hcp lutetium (at 6 GPa) was studied in DFT (r2SCAN), where its density of states within about 0.2 eV of the Fermi energy equals 1.464 states/eV per atom.
Ni2CuSn in Amm2, orthorhombic (under +3.38% shear between [010] and [001]) was studied in DFT-LDA, where its density of states within about 0.2 eV of the Fermi energy equals 0.620 states/eV per atom.
PtSnWS6 in P3m1, trigonal was studied in r2SCAN+rVV10, where its density of states within about 0.2 eV of the Fermi energy equals 0.158 states/eV per atom.
Within DFT-LDA, Co2SiGe in P4/mmm, tetragonal (+1% [110] uniaxial strain) is found to have a density of states within about 0.2 eV of the Fermi energy of 0.925 states/eV per atom, a mean magnitude of the group velocity on the Fermi surface of 2.880 10⁵ m/s, a spin polarization ratio near the Fermi energy of -37.69 %, a maximum local spin moment of 0.388 Bohr magnetons, a total energy per atom referenced to zero strain of -0.514 meV per atom and a uniaxial normal stress (compression negative) of -1.239 GPa.
GaAlNAs in Pmm2 was studied in DFT (PBE), where its density of states within about 0.2 eV of the Fermi energy equals 0.158 states/eV per atom and its mean magnitude of the group velocity on the Fermi surface equals 4.607 10⁵ m/s.
SnReS2Se2 in P3m1, trigonal was studied in rev-vdW-DF2, where its density of states within about 0.2 eV of the Fermi energy equals 0.532 states/eV per atom.
LiCdH2 in P4/mmm (at 10 GPa) was studied in r2SCAN+D3(BJ), where its density of states within about 0.2 eV of the Fermi energy equals 0.142 states/eV per atom.
Within LAK, PdIr3Si2 in P-3m1 (at 3 GPa) is found to have a density of states within about 0.2 eV of the Fermi energy of 0.558 states/eV per atom.